AuTe2Cl [Cmcm, #63], +1% uniaxial strain along [100]; r²SCAN+D3(BJ); strain energy Es 0.704 meV atom⁻¹; uniaxial stress σ (positive in tension) 0.865 GPa